Simulation summary

Pt3S2Se4 (space group #8) by optB88-vdW (remark: doubtful: it includes the strain energy of another functional's geometry) => E − E(C2/m order, 50% unlike pairs) 1.550 meV per atom